Calculated properties

At the r²SCAN level, interstitial H at the C core of the Frank partial of vacancy type in SiC (space group P63mc) (polytype 4H, Burgers vector b = 1/4[0001], line sense ⟨11-20⟩, fault lying in (0001), best core structure located, defects 12.3 Å apart along the core) shows a nearest-neighbor distance of H at the dislocation core, charge state 0 of 1.09 Å, a Löwdin charge on H at the dislocation core in charge state 0 of 0.16 e, a Hirshfeld magnetic moment of H at the dislocation core in charge state 0 of 0.01 μB, a distance of the lowest-energy site from the dislocation core centre, charge state 0 of 1.7 Å and an excess Voronoi volume of its most stable site in the clean dislocation core, for charge state 0 of 1.8 %.